With PBEsol, we obtain for Sc2Hg3Sb4 [P-43m] (+3.6% uniaxial strain along [110]) (remark: doubtful: the gap is so narrow that the bands may be inverted) a hole mass (harmonic mean over directions) of 0.105 m_e.